First-principles data

1. Si(110), with one H on each top Si atom, etch step (*Si)(*SiH)2SiBr + HF(g) → (*Si)(*SiH)SiBrF + *SiH2 (HF breaking the Si-Si chain bond), 1.25 nm² cell: rev-vdW-DF2//r2SCAN+rVV10 (remark: r2SCAN+rVV10 missed its lab check on barriers) activation energy E$_a$ with respect to the adsorbed reactant state 2.12 eV, saddle-point energy relative to the separated-reactant asymptote 1.90 eV, E$_a$,rev 1.51 eV
2. clean Ru(0001), reaction HfCp(NMe2)3 → C11H22HfN3* + H* (by C-H scission; HfCp(NMe2)3 = (cyclopentadienyl)tris(dimethylamido)hafnium) at a full inhibitor layer of trimethoxy(propyl)silane (bound by Si(nPr)(OMe)3 → SiC6H15O3* + ½ H2; 1.9 per nm²), 1.57 nm² supercell, gas pressure 10 Pa: transition-state theory on r2SCAN+rVV10 (remark: not checked against measurements; an unconfirmed saddle; assumes that the H is carried off; the inhibitors move aside, over an unknown barrier; with estimated vibrations) log10 of the net turnover frequency in s⁻¹ at 150 °C, neglecting competing reactions -16.6, log10 of the net turnover frequency in s⁻¹ at 250 °C, neglecting competing reactions -14.8, log10 of the net turnover frequency in s⁻¹ at 350 °C, neglecting competing reactions -13.5